First-principles data

[DSH] HMnOI (space group Pmc21), -3% biaxial strain in the (010) plane: calculated bandgap energy = 2.53 eV
[r2SCAN+rVV10] MoNbSe2Te2 (space group P3m1): calculated bandgap energy = 0.00 eV
[PBEsol+DMFT] VNi2Te6 (vanadium nickel telluride) (space group C2/m, No. 12), external pressure of 3 GPa: calculated bandgap energy = 0.00 eV
[HSE] TaTcIrAl intermetallic (space group P4_2/mmc, No. 131): calculated bandgap energy = 0.00 eV
[HSE] MgGa2Se3Te (space group P1), P1 order with 50% unlike pairs: calculated bandgap energy = 2.56 eV
[HSE] LaSb (lanthanum antimonide) (space group P6_3/mmc, No. 194) (remark: doubtful: the gap is so narrow that the bands may be crossed or inverted): calculated bandgap energy = 0.09 eV; vs measured: LaSb (NaCl type, Fm-3m): band gap 0 eV (a metal, no gap)
[r²SCAN] Al6BAs7 (space group R3m), +2.25% biaxial strain in the (0001) plane, other dimensions held: calculated bandgap energy = 0.45 eV
[MS1] CrB-type ScSi: calculated bandgap energy = 0.00 eV; vs measured: band gap 0 eV (metallic, no gap)
[LDA] PbHgSe2 (lead mercury selenide) (space group Amm2, No. 38), external pressure of 1 GPa: calculated bandgap energy = 0.00 eV
[GGA-PBEsol] MnRu2PtNi4 intermetallic (space group P4/mmm, No. 123): calculated bandgap energy = 0.00 eV
[HSEsol] HfZrVTe6 (space group Cm), spins alternating (110) planes: calculated bandgap energy = 0.00 eV
[HSE] SrHfF6 (space group R-3): calculated bandgap energy = 9.34 eV
[PBEsol+SOC] HfAuZn4 intermetallic (space group P6/mmm, No. 191): calculated bandgap energy = 0.00 eV
[LDA] Ga4In2SeS5 (space group Cm, No. 8), shear strain of +5.4% between the [010] and [100] directions: calculated bandgap energy = 0.82 eV
[HISS] ScMnGe (scandium manganese germanide) (space group P4/nmm, No. 129): calculated bandgap energy = 0.00 eV
[N12] Ta9Ir intermetallic (space group C2/m, No. 12), +2% strain applied along the [010] axis: calculated bandgap energy = 0.00 eV
[HSE] ZrPtNi3Pd intermetallic (space group R3m, No. 160): calculated bandgap energy = 0.00 eV
[PBEsol+DMFT] SrLa2Pd9 intermetallic (space group R-3m, No. 166), external pressure of 4 GPa: calculated bandgap energy = 0.00 eV
[GGA-PBEsol] Sc3Ag3VTe8 (scandium silver vanadium telluride) (space group R-3m, No. 166), external pressure of 6 GPa: calculated bandgap energy = 0.00 eV
[r2SCAN+D3(BJ)] C2Cl4N3P (space group Cmcm, No. 63), uniaxial strain ∥ [001]: -3%, transverse dimensions constant: calculated bandgap energy = 3.96 eV
[HSE] Cd3Zn2Se3Te2 (space group Cm), -1.5% uniaxial strain along [100]: calculated bandgap energy = 1.37 eV
[GW (G0W0@r2SCAN)] CdBeGeO4 (space group I-4, No. 82): calculated bandgap energy = 4.78 eV
[HSE] LaZn4Ga2 intermetallic (space group Cmmm, No. 65), external pressure of 20 GPa: calculated bandgap energy = 0.00 eV
[r²SCAN] RhAl intermetallic (space group P2_13, No. 198), using the PdAl cell parameters: calculated bandgap energy = 0.00 eV